Computed values

formula & symmetry & system & theory & remark & surface energy [J/m2] \\
\hline
Ir$_3$Zn$_7$ & C2/m, No. 12 & (100) surface, 20.0 Å thin film & MACE-MPA-0 (machine-learned potential) & - & 1.51 \\
NTi$_3$ & R$\bar{3}$c, No. 167 & (10$\bar{1}$0) surface, 4.4 Å thin film & PET-MAD-S 1.6 (machine-learned potential) & - & 2.58 \\
AsBiS$_3$ & Pnma, No. 62 & (001) surface, 13.0 Å thin film & r2SCAN & - & 0.16 \\
Ge$_2$IrMo$_2$Ni & P$\bar{4}$m2, No. 115 & (001) surface, 18.9 Å thin film & MACE-MPA-0 (machine-learned potential) & - & 1.82 \\
Ir$_2$Ni & I4/mmm, No. 139 & (001) surface, 16.2 Å thin film & vdW-DF3-opt1 & doubtful: it includes the strain energy of another functional's geometry & 3.46 \\
Br$_3$Np & P6$_3$/m, No. 176 & (0001) surface, 4.4 Å thin film & PET-OMat-S (machine-learned potential) & - & 0.00 \\
LaSSeTl & R3m, No. 160 & (11$\bar{2}$0) surface, 4.3 Å thin film & r2SCAN & - & 0.48 \\
Ni$_2$PtSc$_3$ & P4/mmm, No. 123 & (110) surface, 9.0 Å thin film & BEEF-vdW & doubtful: it includes the strain energy of another functional's geometry & 1.28 \\
CaCuIn$_2$ & Cmcm, No. 63 & (010) surface, 5.3 Å thin film & MACE-MPA-0 (machine-learned potential) & - & 0.63 \\
In$_3$La$_3$Rh$_2$ & C2/m, No. 12 & (010) surface, 9.6 Å thin film & HSE06 & doubtful: it includes the strain energy of another functional's geometry & 1.17 \\
Sc2SiS & R-3m & (11-20) surface, 9.2 Å film & PET-OMat-S (machine-learned potential) & - & 1.24 \\
ClCuIO$_2$Sr$_2$ & I4mm, No. 107 & (100) surface, 5.9 Å thin film & r2SCAN & - & 0.93 \\
N$_2$SSbTi$_4$ & P$\bar{6}$m2, No. 187 & (11$\bar{2}$0) surface, 7.9 Å thin film & PBEsol & - & 1.76 \\
CaFeGe$_2$Mn & I$\bar{4}$m2, No. 119 & (100) surface, 3.9 Å thin film & PBEsol & - & 1.51 \\
Ba$_2$F$_6$Ni & P$\bar{3}$m1, No. 164 & (10$\bar{1}$0) surface, 9.9 Å thin film & HSE06 & - & 0.60 \\
PtSbSe & P3m1, No. 156 & (11$\bar{2}$0) surface, 3.9 Å thin film & BEEF-vdW & doubtful: it includes the strain energy of another functional's geometry & 0.49 \\